Simulation summary

Within rev-vdW-DF2, a freestanding sheet of PtSnSe4 (space group C2/m) (1-layer-thick film) is found to have an ionization energy of 5.6 eV.
trigonal tellurium(0001) (space group P3121) (d_slab = 11.9 Å) was studied in PBEsol, where its ionization energy equals 5.2 eV. Experiment gives Te (P3121) an ionisation energy of 4.9 eV (photoemission threshold).
The (0 0 1) face of wulfenite (lead molybdate) (space group I41/a) (d_slab = 12.0 Å) was studied in r2SCAN, where its ionization energy equals 7.3 eV.
B1 barium selenide(0 0 1) (d_slab = 13.1 Å) was studied in HSE06@PBE, where its ionization energy equals 4.8 eV. Measurements on BaSe (cubic, Fm-3m) find an ionisation energy of 4.7 eV (298 K, photoelectric threshold).
Within LDA, a freestanding sheet of BiScSb2Te6 (remark: doubtful) is found to have an ionization energy of 5.7 eV.
The (0001) face of quartz (silica) (space group P3221) (d_slab = 5.5 Å) was studied in HSE06@PBE, where its ionization energy equals 9.6 eV. In experiments on SiO2 (amorphous), the ionisation energy is 9.4 eV.
Ga2CS(11-20) (space group R3m) (d_slab = 7.0 Å) was studied in PBE+D3(BJ), where its ionization energy equals 5.2 eV.
InCdScO4(11-20) (space group R3m) (d_slab = 3.4 Å) was studied in PBE0+D3(BJ)-ATM, where its ionization energy equals 7.3 eV.
Within LDA, InScYN3(1 1 0) (space group I4mm) (d_slab = 4.7 Å) is found to have an ionization energy of 3.9 eV.
The (11-20) surface of AlBN2 (space group P3m1) (4.3 Å film) was studied in WC, where its ionization energy equals 5.0 eV.
Zn4MgO5(1 1 0) (space group I4/mmm) (d_slab = 8.5 Å) was studied in r2SCAN, where its ionization energy equals 5.1 eV.
A freestanding sheet of indium monoselenide (InSe) (space group R3m) (3 ML) was studied in LDA, where its ionization energy equals 5.7 eV.
A sheet of BiSb3SeTe5 was studied in PBE+D4+SOC, where its ionization energy equals 4.9 eV.
A sheet of BN (space group P-6m2) (2 layers) was studied in vdW-DF-cx (remark: doubtful), where its ionization energy equals 6.0 eV.
SnSi2Ge3(11-20) (space group P3m1) (H-terminated 8.2 Å slab) was studied in PBEsol, where its ionization energy equals 4.2 eV.
Within PBE, alpha-alumina(10-11) (d_slab = 7.9 Å) is found to have an ionization energy of 7.3 eV.